Calculated properties

transition-state theory on HSE06-D3(BJ)//r2SCAN+rVV10 predicts that tetrakis(dimethylamido)hafnium adsorbed on a full inhibitor layer of ethanol (bound by EtOH + OH* → C2H5O* + H2O; 5.9 per nm²), less one molecule per cell, on OH-terminated amorphous HfO2 (6.7 OH nm⁻²) (1.19 nm² slab cell, gas phase at 10 Pa) (remark: not checked against measurements; one patch of a glass that a learned potential made; with estimated vibrations) has a log10 of the equilibrium fractional coverage by the intact molecule, ignoring reactions (250 °C) of -7.0. transition-state theory on optB88-vdW//r2SCAN+rVV10 predicts that HfCl4 adsorbed on a full inhibitor layer of methanethiol (bound by MeSH → CH3S* + ½ H2; 6.3 per nm²) on bare Ru(0001) slab (1.57 nm² slab cell, gas phase at 10 Pa) (remark: not checked against measurements; the inhibitors move aside, over an unknown barrier; with estimated vibrations) has a log10 of the equilibrium fractional coverage by the intact molecule, ignoring reactions (250 °C) of -5.6. transition-state theory on rev-vdW-DF2//r2SCAN+rVV10 predicts that H2 adsorbed on amorphous Si3N4 with 4.3 NH2 and 4.3 NH per nm², carrying the product of Mo(CO)6 → Mo(CO)5* + CO (1.16 nm² slab cell, gas phase at 10 Pa) (remark: not checked against measurements; one patch of a glass that a learned potential made; the slab has a lower form) has a log10 of the equilibrium fractional coverage by the intact molecule, ignoring reactions (250 °C) of -7.5. transition-state theory on r2SCAN+rVV10 predicts that tetrakis(dimethylamido)hafnium adsorbed on a full inhibitor layer of acetic acid (bound by AcOH → C2H3O* + O* + ½ H2; 3.9 per nm²) on bare Mo(110) slab (1.54 nm² slab cell, gas phase at 10 Pa) (remark: not checked against measurements; with estimated vibrations) has a log10 of the equilibrium fractional coverage by the intact molecule, ignoring reactions (250 °C) of -7.0. transition-state theory on HSE06-D3(BJ)//r2SCAN+rVV10 gives RuO4 adsorbed on a full inhibitor layer of octylphosphonic acid (bound by OctPO3H2 + OH* → PC8H18O3* + H2O; 4.1 per nm²) on OH-terminated amorphous SiO2 (4.1 OH nm⁻²) (1.45 nm² slab cell, gas phase at 10 Pa) (remark: not checked against measurements; one patch of a glass that a learned potential made; the slab has a lower form; with estimated vibrations) a log10 of the equilibrium fractional coverage by the intact molecule, ignoring reactions (250 °C) of -6.2. transition-state theory on optB88-vdW//r2SCAN+rVV10 gives MoCl5 adsorbed on a full inhibitor layer of benzotriazole (bound by benzotriazole → C6H5N3*; 2.0 per nm²), less one molecule per cell, on bare W(110) slab (1.48 nm² slab cell, gas phase at 10 Pa) (remark: not checked against measurements; with estimated vibrations) a log10 of the equilibrium fractional coverage by the intact molecule, ignoring reactions (400 °C) of 0.0. transition-state theory on optB88-vdW//r2SCAN+rVV10 gives tetrakis(dimethylamido)zirconium adsorbed on a full inhibitor layer of acetic acid (bound by AcOH → C2H3O2* + ½ H2; 6.7 per nm²) on bare Cu(111) slab (1.48 nm² slab cell, gas phase at 10 Pa) (remark: not checked against measurements; with estimated vibrations) a log10 of the equilibrium fractional coverage by the intact molecule, ignoring reactions (250 °C) of -8.4. transition-state theory on r2SCAN+rVV10 predicts that (2,4-dimethylpentadienyl)(ethylcyclopentadienyl)ruthenium adsorbed on a full inhibitor layer of bis(dimethylamino)dimethylsilane (bound by SiMe2(NMe2)2 → SiC4H12N* + C2H6N*; 1.1 per nm²), less one molecule per cell, on bare (100) face of TiN (1.78 nm² slab cell, gas phase at 10 Pa) (remark: not checked against measurements; its electronic state is in doubt; with estimated vibrations) has a log10 of the equilibrium fractional coverage by the intact molecule, ignoring reactions (250 °C) of -4.2. transition-state theory on HSE06-D3(BJ)//r2SCAN+rVV10 gives H2 adsorbed on a-Al2O3 (7.2 OH/nm²) bearing O-WF5* from O-H* + WF6 → O-WF5* + HF (1.11 nm² slab cell, gas phase at 10 Pa) (remark: not checked against measurements; one patch of a glass that a learned potential made; the precursor's own reaction is doubtful; the slab has a lower form) a log10 of the equilibrium fractional coverage by the intact molecule, ignoring reactions (250 °C) of -8.0.